rhombohedral BaZn(CO₃)₂ (#148), electron carriers by r2SCAN+SOC -> thermopower at 600 K for a doping level of 1e+18 cm⁻³ -562 μV/K, thermopower at 600 K for a doping level of 1e+19 cm⁻³ -365 μV/K, thermopower at 600 K for a doping level of 1e+20 cm⁻³ -179 μV/K, thermopower at 600 K for a doping level of 1e+21 cm⁻³ -54 μV/K
monoclinic NaPb₂IO₆ (#14), electron carriers by r2SCAN+SOC -> thermopower at 600 K for a doping level of 1e+18 cm⁻³ -629 μV/K, thermopower at 600 K for a doping level of 1e+19 cm⁻³ -432 μV/K, thermopower at 600 K for a doping level of 1e+20 cm⁻³ -245 μV/K, thermopower at 600 K for a doping level of 1e+21 cm⁻³ -114 μV/K
cubic Ba₂LaAuO₆ (#225), electron carriers by HSE06+SOC -> thermopower at 600 K for a doping level of 1e+18 cm⁻³ -682 μV/K, thermopower at 600 K for a doping level of 1e+19 cm⁻³ -484 μV/K, thermopower at 600 K for a doping level of 1e+20 cm⁻³ -286 μV/K, thermopower at 600 K for a doping level of 1e+21 cm⁻³ -94 μV/K
tetragonal Al₂CS (#115), electron carriers by r2SCAN+SOC (remark: The undoped crystal's own electrons and holes change the coefficient by 10 μV/K or more up to 10¹⁸ per cm³ at 900 K, and the second set's often at heavier doping and lower temperature too. Those values hang on the gap, and on giving electrons and holes the same relaxation time. r2SCAN usually makes a gap too narrow. HSE06 gives these bands a gap of 1.18 eV) -> thermopower at 600 K for a doping level of 1e+18 cm⁻³ -419 μV/K, thermopower at 600 K for a doping level of 1e+19 cm⁻³ -227 μV/K, thermopower at 600 K for a doping level of 1e+20 cm⁻³ -78 μV/K
cubic Ba₂GaTaO₆ (#225), electron carriers by HSE06+SOC -> thermopower at 600 K for a doping level of 1e+18 cm⁻³ -739 μV/K, thermopower at 600 K for a doping level of 1e+19 cm⁻³ -541 μV/K, thermopower at 600 K for a doping level of 1e+20 cm⁻³ -346 μV/K, thermopower at 600 K for a doping level of 1e+21 cm⁻³ -171 μV/K
AsSeS (P21), electrons by r2SCAN+SOC (remark: The undoped crystal's own electrons and holes change the coefficient by 10 μV/K or more up to 10¹⁸ per cm³ at 900 K, and the second set's often at heavier doping and lower temperature too. Those values hang on the gap, and on giving electrons and holes the same relaxation time. r2SCAN usually makes a gap too narrow. HSE06 gives these bands a gap of 1.90 eV) -> thermopower at 600 K for a doping level of 1e+18 cm⁻³ -672 μV/K, thermopower at 600 K for a doping level of 1e+19 cm⁻³ -474 μV/K, thermopower at 600 K for a doping level of 1e+20 cm⁻³ -278 μV/K, thermopower at 600 K for a doping level of 1e+21 cm⁻³ -106 μV/K
cubic SrSnF₆ (#225), hole carriers by HSE06+SOC (remark: The holes are so heavy that they may hop rather than move in bands, which the calculation assumes) -> thermopower at 600 K for a doping level of 1e+18 cm⁻³ 892 μV/K, thermopower at 600 K for a doping level of 1e+19 cm⁻³ 693 μV/K, thermopower at 600 K for a doping level of 1e+20 cm⁻³ 495 μV/K, thermopower at 600 K for a doping level of 1e+21 cm⁻³ 296 μV/K
monoclinic Mg₂HgSe₃ (#9), hole carriers by r2SCAN+SOC -> thermopower at 600 K for a doping level of 1e+18 cm⁻³ 676 μV/K, thermopower at 600 K for a doping level of 1e+19 cm⁻³ 478 μV/K, thermopower at 600 K for a doping level of 1e+20 cm⁻³ 285 μV/K, thermopower at 600 K for a doping level of 1e+21 cm⁻³ 114 μV/K